Computed values

When a silicon dopant on an aluminum site in θ-Al₂O₃ (C2/m) (charge 0, spin 1/2, on the Al site with 4 O at a mean 1.77 Å, about C1 symmetry, nucleus: Al with 6 O at 1.82 to 2.01 Å, 3.28 Å from the atom with the most spin) is calculated with r²SCAN on HSE06 geometries (remark: this charge is never the stable one), the quadrupole coupling eQVzz/h of ²⁷Al is -4.94 MHz and the net spin on the atom (in its Voronoi cell) is 0.018 electrons.